Calculations on the neutral Hf vacancy (site 1 of 7) in Hf7TaC6N2 (Cm, No. 8) (simulation box of 48 atoms) with DFT-HSE06 yield a density of states within about 0.4 eV of the Fermi energy of 0.139 states/eV per atom.

With DFT-PBEsol, we obtain for I on the Se site (next to 4 In) in MgMnIn4Se8 (R3m, No. 160) (1-in-16 replacement) (remark: not the ground state) a density of states within about 0.4 eV of the Fermi energy of 0.183 states/eV per atom, a DOS spin polarization near E_F of 22.90 %, a net μ_spin per cell of 8.909 μB and a maximum local spin moment of 4.084 μB.

Calculations on Cu on the Fe site in triiron tetraselenide (Fe3Se4) (R-3, No. 148) (1-in-12 replacement) with BEEF-vdW yield a density of states within about 0.4 eV of the Fermi energy of 0.680 states/eV per atom, a DOS spin polarization near E_F of -13.85 %, a net μ_spin per cell of 17.93 μB and a maximum local spin moment of 1.883 μB.

With DFT-r2SCAN, we obtain for Ba4Nb3O10 (I4/mmm, No. 139) a density of states within about 0.4 eV of the Fermi energy of 0.273 states/eV per atom.

Calculations on neutral antisite P on the Sb sublattice in Ca2Sc2Sb2P (I4/mmm, No. 139) (simulation box of 35 atoms) with DFT (LDA) yield a density of states within about 0.4 eV of the Fermi energy of 0.630 states/eV per atom.

With DFT (LDA), we obtain for the neutral Ge vacancy (site 9 of 14) in SnGe7 (Pm, No. 6) (simulation box of 32 atoms) (remark: doubtful: a label or description may not fit the structure that was computed) a density of states within about 0.4 eV of the Fermi energy of 0.187 states/eV per atom.

Calculations on a neutral Pt vacancy in Y5Pt2Ag (I4/mcm) (32-atom cell) with TASK yield a density of states within about 0.4 eV of the Fermi energy of 0.893 states/eV per atom.

Calculations on La4Ti2Zn2Bi3AsO4 (Fmm2, No. 42) with DFT-HSE06 yield a density of states within about 0.4 eV of the Fermi energy of 0.378 states/eV per atom.

With r²SCAN+SOC, we obtain for VAl12 (Im-3, No. 204) a density of states within about 0.4 eV of the Fermi energy of 0.501 states/eV per atom.

With DFT-PBEsol, we obtain for Ga substituting for Si in Fe5Si (Cmmm) (1 in 6) a density of states within about 0.4 eV of the Fermi energy of 0.955 states/eV per atom, a DOS spin polarization near E_F of 18.82 %, a net μ_spin per cell of 52.91 μB and a maximum local spin moment of 2.236 μB.

Calculations on neutral antisite Ti on the Zr sublattice in ZrTiCSe (P63mc, No. 186) (simulation box of 32 atoms) with MS0 yield a density of states within about 0.4 eV of the Fermi energy of 0.284 states/eV per atom.

With rSCAN, we obtain for Ta2Nb2Pt5 (Immm, No. 71) a density of states within about 0.4 eV of the Fermi energy of 0.874 states/eV per atom.

With DFT-HSE06, we obtain for Hg on the In site in InCrO2 (R-3m, No. 166) (1-in-7 replacement) a density of states within about 0.4 eV of the Fermi energy of 0.089 states/eV per atom, a DOS spin polarization near E_F of 56.44 %, a net μ_spin per cell of 20.58 μB and a maximum local spin moment of 2.636 μB.

With DFT-PBEsol, we obtain for neutral antisite Mg on the Ag sublattice (8-fold site) in Mg3Ag4Al (R-3m, No. 166) (simulation box of 32 atoms) a density of states within about 0.4 eV of the Fermi energy of 0.255 states/eV per atom.

With SOGGA, we obtain for Mg3YCu3 (P63/m, No. 176) a density of states within about 0.4 eV of the Fermi energy of 0.464 states/eV per atom.

Calculations on Ca3Zn2Ga (P-3m1, No. 164) with TM yield a density of states within about 0.4 eV of the Fermi energy of 0.572 states/eV per atom.